rev-vdW-DF2 run on H-transfer step from adsorbed CH2C(CH)N to the Mo(111) surface, CH2C(CH)N* → CHC(CH)N* + H* finished: d(C–H) at the transition state for the bond being cleaved = 1.62 Å, modulus of the imaginary harmonic frequency of the transition structure on a rigid slab = 1005 cm-1, net Bader charge on the adsorbate in the activated complex = -2.25 e, zero-point energy correction to the forward activation energy = -0.16 eV
transition-state theory on HSE06-D3(BJ)//r2SCAN+rVV10 run on alpha-cristobalite SiO2 (101) surface, single silanol coverage 4.9 /nm², reaction O-SiH(NMe2)2* → O-SiH2(NMe2)* + MeN=CH2 (β-hydride elimination; following O-H* + SiH(NMe2)3 → O-SiH(NMe2)2* + HNMe2; the grafted Si is bonded to one O of the surface), surface supercell of 1.63 nm² (remark: not checked against measurements; a lower path may exist) finished: log k (base 10, s⁻¹), 100 °C = -28.3, log k (base 10, s⁻¹), 200 °C = -19.7, log k (base 10, s⁻¹), 300 °C = -14.1, log k (base 10, s⁻¹), 400 °C = -10.2
DD-PBE0 on HSE06 geometries run on InGaZnO4 in P2/m, No. 10, O(i) defect, Ga and Zn ordered in rows, charge +1, spin 1/2, about Cs symmetry, nucleus: In with 6 O at 2.14 to 2.26 Å, 5.71 Å from the atom with the most spin, mean of 2 alike (remark: the state is in doubt; the isotropic part lacks core polarization) finished: Fermi contact hyperfine parameter a of ¹¹⁵In = -7.79 MHz, ¹¹⁵In dipolar hyperfine coupling T (A∥ = A_iso + 2T) = 0.52 MHz
DFT (r2SCAN) run on Mn substituting for Al at the Σ3 (111)[1-10] symmetric tilt grain boundary in CsCl-type IrAl, one solute atom per 0.62 nm² (remark: not checked against measurements; the fracture surfaces are metastable) finished: Rice-Wang change in cleavage work per impurity atom (negative when embrittling), impurity left in place on cleavage = 0.40 eV, solute-induced change in work of separation, without solute migration to a more stable surface site = 0.10 J/m^2, surface binding energy of the solute with respect to a substitutional site in bulk IrAl, solute left in place on cleavage, negative for binding = 0.33 eV
RPBE + dilute-defect thermodynamics run on Pt2Al3 in P-3m1, No. 164, Pt-rich by 0.2 at.% (remark: the same calculation in r2SCAN missed its lab check on diffusion in compounds; a lower path may exist) finished: Q_eff ⊥ c (300 °C, Al antisite-vacancy pair, formation + migration) = 8.53 eV, effective activation energy for divacancy-mediated diffusion in the basal plane at 300 °C (formation + migration) = 4.32 eV
scalar-relativistic Hartree-Fock run on an isolated pair of neutral Se and Te atoms, lowest electronic state found, relative to the separate atoms (remark: not checked against measurements) finished: interatomic potential at 1.3 Å = 62.35 eV, interatomic potential at 1.4 Å = 41.71 eV, interatomic potential at 1.5 Å = 27.34 eV, interatomic potential at 1.6 Å = 17.34 eV, interatomic potential at 1.8 Å = 5.816 eV, interatomic potential at 2 Å = 0.820 eV
r2SCAN+rVV10 run on Cl-covered Al(100) at a coverage of 0.8 Cl atoms/nm², starting from the clean surface, removal of one surface atom as AlCl(g), cell area 1.27 nm² (remark: not checked against measurements; an upper bound) finished: removal energy at the easiest site found, with any ligands taken from the surface = 2.44 eV
RPBE ΔSCF on r2SCAN+rVV10 geometries run on clean W(110) surface, Cl atom (bonded to 3 W of the surface; one of 3 alike) of reacted MoCl5 (split into Cl2Mo (on W) and 3 × Cl (on W)), coverage 0.88 × 10¹⁴ cm⁻² (remark: its lab check passed, but had no case like this; other products may be lower) finished: Cl 2p3/2 XPS peak position on a Fermi-referenced binding-energy scale calibrated with one measured line = 199.50 eV